DFT results

| Formula | Symmetry | Method | Result |
|---|---|---|---|
| InAl₃AsPSb₂ | Pmm2 | DFT (r2SCAN) | highest zone-centre vibration of the computed cell 387.7 cm⁻¹; energy of mixing from InAl3As2Sb2 and InAl3P2Sb2 in the Pmm2 structure -0.075 meV/atom |
| Cs2Pb2Cl3IBr2 | Pmm2 | MACE-MPA-0 (machine-learned potential) | highest zone-centre vibration of the computed cell 227.2 cm⁻¹ |
| HfSiS | P4/nmm | DFT (r2SCAN) | highest zone-centre vibration of the computed cell 420.8 cm⁻¹ |
| CdAsP | I212121 | DFT (r2SCAN) | highest zone-centre vibration of the computed cell 364.2 cm⁻¹; energy of mixing from CdAs2 and CdP2 in the I4122 structure 22.39 meV/atom |